Calculated properties

Calculations on a sheet of HfS2 (R-3m) (2 layers) with r2SCAN+rVV10 yield a conduction-band effective mass of 0.44 m0.
Calculations on Y5AuCu4(101) surface (P4/mmm) (film thickness 10.2 Å) with DFT-r2SCAN yield a surface energy γ of 1.42 J m⁻².
Calculations on FeIr3Ga2(101) surface (P4/mmm) (film thickness 5.7 Å) with optB88-vdW (remark: doubtful: it includes the strain energy of another functional's geometry) yield a surface energy γ of 2.27 J m⁻².
Calculations on the neutral Zr_{i} defect in LaY14Zr (P4/mmm) (32-atom simulation cell) with DFT (LDA) yield an electronic DOS in a window of about ±0.4 eV centered on the Fermi energy of 1.516 states/eV per atom.
With DFT-r2SCAN, we obtain for the (010) surface of sigma-Ni2P2O7 (P21/c) (9.8 Å film) (remark: not the ground state) a surface energy γ of 0.74 J m⁻².
With DFT-PBEsol, we obtain for the Sb_{P} defect (site 3 of 3) in In7NP6 (Cm) (1 out of 12) a ΔE_sub of 0.64 eV.
Calculations on P substituting for Cu in delafossite YCuO2 (R-3m) (1 in 13) with DFT-HSE06 yield a cell parameter a of 3.527 Å, a c of 17.12 Å, an average distance from the dopant site to its 2 nearest neighbors of 1.867 Å and a volumetric strain based on volume per atom of 0.247 %.
With vdW-DF3-opt1, we obtain for chalcopyrite AgInSe2 (I-42d) (remark: doubtful: the k-points may have missed a band edge, or a crossing of bands) a calculated energy gap between occupied and unoccupied states of 0.157 eV.
Calculations on the Ce_{Nb} defect (site 2 of 2) in beta-BiNbO4 (1 out of 4) with DFT-PBEsol (remark: doubtful) yield a net spin magnetization integrated over the cell of 0.859 Bohr magnetons and a largest local magnetic moment (spin contribution) of 0.126 Bohr magnetons.
Calculations on the Co_{Rh} defect (site 2 of 2) in Ru3Rh (P-6m2) (11.1% Co doping) with DFT-PBEsol yield an electronic DOS in a window of about ±0.4 eV centered on the Fermi energy of 0.934 states/eV per atom, an electron spin polarization in an energy window around EF of 0.49 % and a largest local magnetic moment (spin contribution) of 0.884 Bohr magnetons.
Calculations on the Cr_{Si} defect (site 2 of 2) in two-layer pseudowollastonite (CaSiO3) (1 out of 6) with DFT-PBEsol yield a ΔE_sub of 3.74 eV.
With DFT-r2SCAN, we obtain for the (001) surface of IrAsTe (P21/c) (15.5 Å film) a surface energy γ of 0.96 J m⁻².